crystal	symmetry	system	functional	transverse speed of sound in a polycrystal [km/s]	elastic Debye temperature [K]	lab value
ordered Rb0.75Na0.25Br	Pm-3m, No. 221	-	DFT-LDA	1.554	158.6	-
Hf4C3N	Pm-3m, No. 221	-	GGA-PBEsol	3.956	567.0	-
ordered Na1.25Li0.75Te	P-43m, No. 215	-	PET-OMAD-S (machine-learned potential)	1.726	188.1	-
NaYSe2	R-3m, No. 166	biaxial ε∥ = -2.4%, (0001) plane	GGA-PBEsol	2.463	281.5	-
Ca3PbTe4	Pm-3m	-	PET-OMAD-S (machine-learned potential)	2.060	215.0	-
PtS	P4_2/mmc, No. 131	uniaxial strain ∥ [001]: -0.5%	GGA-PBEsol	1.798	230.0	-
Be3ZnSe4	P-43m, No. 215	-	DFT-LDA	3.146	398.7	-
SrGaGeH	P3m1, No. 156	biaxial ε∥ = +1%, (0001) plane	GGA-PBEsol	2.846	350.8	-
AgRh3	Pm-3m, No. 221	-	PET-OMAD-S (machine-learned potential)	2.847	391.7	-
Li4Zn4PN3	P-43m, No. 215	-	PET-OMAD-S (machine-learned potential)	3.861	573.4	-
Ba2SrHg3	P-3m1, No. 164	-	PET-OMAD-S (machine-learned potential)	1.354	140.0	-
La4P3Te	Pm-3m, No. 221	-	PET-OMAD-S (machine-learned potential)	1.886	207.6	-
BeZn2Cu3	P-3m1, No. 164	-	PET-OMAD-S (machine-learned potential)	2.085	310.6	-
AlBP2	R3m	+1.6% uniaxial strain along [0001]	GGA-PBEsol	5.285	691.1	-
rutile GeO2	P4_2/mnm, No. 136	biaxial ε∥ = +0.5%, (001) plane	GGA-PBEsol	4.633	724.2	unstrained GeO2 (rutile, P42/mnm): transverse speed of sound 4.902 km/s (293 K, Hill average of single-crystal elastic constants, ultrasonic pulse); unstrained GeO2 (tetragonal, P42/mnm): Debye temperature 870 K
ordered ZnTe0.75Se0.25	P-43m, No. 215	-	PET-OMAD-S (machine-learned potential)	2.053	228.8	-